Calculated properties

HBr adsorbed on AlN(0001), with OH on three in four of the top Al atoms and H2O on the rest, coverage 1.00 per nm², intact | r2SCAN+rVV10 (remark: the slab has an unscreened polarization field; the surface is metastable, as it has a lower form; at best metastable, as a reacted form is lower in r2SCAN+rVV10) | E_def,surf 0.05 eV | adsorbate deformation energy 0.00 eV | interaction energy of the strained adsorbate and surface in the distortion/interaction analysis -0.29 eV | adsorption energy contribution from nonlocal vdW correlation -0.12 eV | zero-point vibrational energy difference upon adsorption 0.04 eV | largest harmonic wavenumber of the adsorbed species 2428 cm⁻¹
amorphous HfO2 with 6.7 F per nm², C atom (bonded to 3 C and Ru; one of 2 alike) of intact adsorbed Ru(EtCp)2, coverage 0.84 per nm² | HSE06 ΔSCF on r2SCAN+rVV10 geometries (remark: its lab check passed, but had no case like this; one small patch, and a learned potential made the glass; the surface is metastable, as it has a lower form) | C 1s BE (vs. E_vac of the adsorbate-free surface, one-point calibration to experiment) 290.32 eV
all-amorphous ZrO2-on-SiO2 stack, O atom (bonded to 3 Zr at 2.03 to 2.22 Å; 1.6 Å from the defect's centre; 1.9 Å into the amorphous ZrO2 from the interface) at an O vacancy (charge +2; 2.8 Å into the amorphous ZrO2 from the interface) in a stack | HSE06 (remark: one small model of the interface; includes a wider rearrangement of the stack; atoms move off their sites) | q_O (IAO, ground state) -0.80 e
single NO molecule on a suspended graphene membrane with one hydrogen-passivated pore (six atoms of one ring removed, 6 edge sites, one H per site) | transition-state theory on r2SCAN+rVV10 (remark: not checked against measurements; a lower site may be missing; rough, by a factor of ten or more; no tunnelling) | log₁₀ of the per-pore translocation rate in s⁻¹ from gas at 25 °C and 1 bar -17.1 | log10 of the permeation rate prefactor (s⁻¹ per pore, from the gas phase at 1 bar, 25 °C) 4.1 | log₁₀ of the per-pore translocation rate in s⁻¹ from gas at 400 °C and 1 bar -4.9 | log10 of the permeation rate prefactor (s⁻¹ per pore, from the gas phase at 1 bar, 400 °C) 4.4
the aqueous cleavage of the Ge-O bond of Ge(SiH3)3-OH (a cluster model of SiGe) by OH⁻, 3 further explicit waters, etchant at 1 mol/L, associative path | LC-ωPBE-D3(BJ)/SMD//B3LYP-D4 (remark: this method missed its lab check; the change with temperature is unreliable) | log10 k (Eyring, per bond, k in s⁻¹, 80 °C, 1 M etchant) 6.4
Al0.75Sc0.25N:Zr with compensating cation vacancies, layered hexagonal with the layers fixed flat, cation-site fractions 6.25% Zr and 2.08% vacant, on a wurtzite-phase (0001) template at +3% epitaxial strain, single quasirandom Al32Sc12Zr3N48 supercell | r2SCAN (remark: the same calculation in HSE06 missed its lab check) | calculated bandgap (counting any defect levels) 1.97 eV
amorphous InGaZnO_x (In/Ga/Zn molar ratio 10/1/1), O atom (of a hydroxyl; neighbours Zn at 1.93 Å (which has 5 O), In at 2.08 Å (6 O); H at 0.996 Å; 1.0 Å from the defect) at interstitial H (charge +1; as a hydroxyl; nearest metals In at 2.6 Å, In at 2.6 Å, Zn at 2.7 Å, In at 2.8 Å and In at 3.3 Å), broadened by 1 eV, energy scale aligned to the experimental peak of ZnO | r2SCAN with half a core hole (remark: not checked against measurements; a learned potential made the glass) | X-ray absorption cross-section σ at O K-edge peak 1 of 3 0.83 Mb | maximum cross-section σ_max of O K-edge absorption peak 2 of 3 1.01 Mb | oxygen K-edge X-ray absorption cross section at peak 3 of 3 0.87 Mb
unmodified aluminum (111), ordered monolayer of the alkyne C10H18 (R-C≡CH → RCC* + ½ H2, R = octyl), packing density 4.84 molecules/nm², 1 per supercell | r2SCAN+rVV10 on rev-vdW-DF2 geometries (remark: not checked against measurements; a thicker slab binds a little more weakly) | reaction energy per molecule relative to the uncoated surface and gas-phase molecules (negative = favorable) -1.06 eV
tetragonal (P42/nmc) ZrO2 with La on 3.12% of the cation sites, Sc on 3.12% of the cation sites and compensating vacancies on 1.56% of the O sites, stress-free, one quasi-random Zr30LaScO63 cell | HSE06 (remark: not checked against measurements; the tetragonal cell is distorted, and is tetragonal only on average) | calculated bandgap (counting any defect levels) 5.66 eV
gaseous SbMe2(SMe), name: (methanethiolato)dimethylantimony | G0W0@ωB97X-D3(BJ)//ωB97X-D3(BJ) | binding energy of occupied level 1, counted from the highest, with levels of like energy grouped 8.6 eV
amorphous Si3N4 surface terminated with 4.3 NH2 and 4.3 NH per nm², etch step (*N)2(*NH)SiF + HF(g) → (*N)(*NH)SiF2 + *NH (HF breaking the Si-N back bond (to *N)), at the silicon atom that originally has one 1.61 Å Si-F bond and 1.70, 1.78 and 1.82 Å Si-N bonds, losing the 1.78 Å bond, 1.16 nm² per cell | transition-state theory on rev-vdW-DF2//r2SCAN+rVV10 (remark: r2SCAN+rVV10 missed its lab check on barriers; a higher saddle may lie on the way; its edge-sharing tetrahedra may be unusually reactive; one patch of a glass that a learned potential made; one site of one small amorphous model; the surface is metastable, as it has a lower form) | log10(r/s⁻¹) for barrier crossing per vacant site from the gas at 1 Torr and 250 °C -4.4 | log10(r/s⁻¹) for barrier crossing per vacant site from the gas at 1 Torr and 600 °C -1.8
ordered Hf0.5Zr0.5O2 in Pc, Y dopant on a Zr site paired with an Y dopant on a Zr site (Y_Zr–Y_Zr), ordered alloy, lowest-energy configuration for each charge state | r2SCAN (remark: the pair may not be bound; not checked against measurements) | relaxation volume in charge state -2 with the Fermi level at the valence band maximum 13.9 Å^3 | relaxation volume at charge -2, Fermi level at the bottom of the conduction band 9.8 Å^3 | strain derivative of the defect formation energy, dE_f/dε, for biaxial tension in the (001) plane, q = -2, EF at the VBM -217 meV/% | strain coefficient of the formation energy for uniaxial stress along [100], tension positive, charge state q = -2, EF = VBM -11 meV/%
two-layer MgCl2 with antiparallel alignment and atomic planes ordered AbC AcB from bottom to top, atomic planes listed from the bottom, A/B/C for anions and a/b/c for cations | optB86b-vdW (remark: not checked against measurements) | interlayer separation measured between the facing planes of atoms 3.088 Å | potential step ΔV (upper minus lower vacuum) -8.9 mV | wavenumber of the rigid-layer shear mode 20.2 cm⁻¹ | layer-breathing mode (LBM) frequency for rigid layers 44.1 cm⁻¹ | electrostatic potential offset Δφ of the upper layer relative to the lower (averaged over atomic positions) -9.0 mV
HCOO on Ir(111) + 2.5 Me-amd/nm² precoverage, 1.61 nm² cell, Me-amd: N,N'-dimethylacetamidinate | r2SCAN+rVV10//rev-vdW-DF2 (remark: the same calculation in rev-vdW-DF2 missed its lab check on clean surfaces; the clean surface's cell may differ in width) | adsorption energy difference from the bare surface (positive if weaker) 0.02 eV
hydroxylated m-ZrO2(001) slab with 7.5 bridge-bonded OH per nm² of surface, N atom (in C6H18HfN3; bonded to 2 C and Hf; one of 2 alike) of the adsorbed product of the step O-H* + Hf(NMe2)4 → O-Hf(NMe2)3* + HNMe2, at a coverage of 0.93/nm² | r2SCAN+rVV10 (remark: the product may have lower forms) | minimum bond distance r_min(N–C) 1.44 Å | length of the longest nitrogen–carbon bond 1.45 Å | d_N-Hf 2.08 Å | height along the surface normal, measured from the adsorbate-free slab's topmost heavy atom 2.6 Å
Ru(10-10) whose terrace holds 1.1 Cl atoms per nm², etch step *RuCl2 + *Cl → RuCl3(g) (the Ru is an adatom, and takes Cl from the terrace), surface unit cell of 0.92 nm² | r2SCAN+rVV10 (remark: its electronic state is in doubt; r2SCAN+rVV10's magnetism here may be an artefact) | ruthenium-chlorine distance in the transition-state geometry, for the bond that forms 3.31 Å | ruthenium-chlorine distance in the transition-state geometry, for the bond that breaks 3.49 Å | lower bound on ν‡, the imaginary frequency at the saddle point 67 cm⁻¹